Calculated properties

formula, space group, system, method, remark, energy of substitution [eV]
CoNbRu3Ti3, Amm2, "Mn dopant on a Co site (Mn_Co), 1 in every 4 substituted", DFT (r2SCAN), doubtful, 0.2
AsNi2PRh2, P4mm, "Pt dopant on a Rh site (Pt_Rh) (next to 1 P), 1 in every 8 substituted", TM, -, 0.9
CuPt2Y, I4/mmm, "Ta dopant on an Y site (Ta_Y), 1 in every 8 substituted", BEEF-vdW, doubtful: it includes the strain energy of another functional's geometry, 1.1
P2Rh3, C222, "S dopant on a P site (S_P), 1 in every 12 substituted", DFT-PBEsol, doubtful: it relaxed to a cell whose proportions differ from the given one's by over 8%, 0.7
PtS, P42/mmc, "Bi substituting for Pt, 1 in 16", WC, -, 1.0
CoF6In, R-3, "Pb dopant on an In site (Pb_In), 1 in every 4 substituted", DFT (r2SCAN), "doubtful: the run may have ended in a false, metastable or unconverged electronic or spin state", 1.5
BaSi2, P4332, "Y dopant on a Ba site (Y_Ba), 1 in every 8 substituted", DFT (r2SCAN), -, 0.6
Mg2NiBr6, C2/m, "Te substituting for Br (next to 2 Mg and 1 Ni), 1 in 18", hybrid DFT (HSE06), doubtful: it includes the strain energy of another functional's geometry, 2.7
MnB2, P6/mmm, "Ga substituting for B, 1 in 16", DFT-PBEsol, -, 3.4
Pt3Al, Pm-3m, "Ge substituting for Al, 1 in 8", DFT (r2SCAN), -, 1.8
tetragonal scheelite BiO4V, I41/a, "As dopant on a Bi site (As_Bi), 1 in every 4 substituted", DFT-PBEsol, -, 1.4
Ge4LaNi6, P-6m2, "In dopant on a Ge site (In_Ge) (9-fold site), 1 in every 12 substituted", r2SCAN+SOC, doubtful: it includes the strain energy of another functional's geometry, 1.0
half-Heusler TaCoSn, F-43m, "Ti substituting for Ta, 1 in 8", PET-OMat-S+D3(BJ) (machine-learned potential), -, -0.6
Cd3SSe3Zn, Pm, "In dopant on a Cd site (In_Cd) (site 1 of 3), 1 in every 12 substituted", DFT-PBEsol, -, 0.8
Mg3N2, Ia-3, "Pd substituting for Mg, 1 in 24", DFT-PBEsol, -, 3.7
Al6Cu2Mo, P-3m1, "Fe dopant on a Mo site (Fe_Mo), 1 in every 4 substituted", DFT (r2SCAN), -, -0.4
Ga8Mg2Pd, Cmmm, "Cd dopant on a Ga site (Cd_Ga) (site 1 of 3), 1 in every 24 substituted", PET-OMat-S (machine-learned potential), doubtful: it relaxed to a cell whose proportions differ from the given one's by over 8%, 0.2
Ni6Sb, P4/mmm, "Co dopant on a Ni site (Co_Ni) (site 2 of 3), 1 in every 24 substituted", MS1, doubtful: it includes the strain energy of another functional's geometry, -0.1
WSTe, -, "In substituting for W (6-fold site) in a sheet, 1 in 12", hybrid DFT (HSE06), doubtful: it includes the strain energy of another functional's geometry, 3.5
SrCu4As2, P42/mnm, "Ag substituting for Cu, 1 in 16", PET-OMat-S (machine-learned potential), -, 0.1
Ta2NbMoS8, Pmm2, "Br substituting for S (next to 2 Mo and 1 Ta), 1 in 16", HSE06+D3(BJ), -, -0.2
Au2BaCa2, Cmc21, "Rb dopant on a Ba site (Rb_Ba), 1 in every 6 substituted", DFT (r2SCAN), -, 0.8
ε-CW2, -, "Mg dopant on a W site (Mg_W), 1 in every 18 substituted", DFT (r2SCAN), -, 0.0
CMoNTi, P63mc, "S dopant on a N site (S_N), 1 in every 8 substituted", DFT-PBEsol, -, 0.9